First-principles data

r²SCAN predicts that Ni substituting for Au (4-fold site) in FrAuCl3 (I4/mmm) (1 in 8) has an a-axis lattice constant of 7.557 Å, a unit-cell parameter c of 10.85 Å, an avg. dopant–NN distance (4 neighbors) of 2.226 Å and a relative variation of the volume per atom of -2.327 %.
r2SCAN+rVV10 predicts that a lithium atom occupying an indium lattice site in thortveitite-type In$_2$Si$_2$O$_7$ (1/6 substitution) has a total spin magnetic moment of the cell of 2 μ_B and a maximum site-projected spin moment of 0.308 μ_B.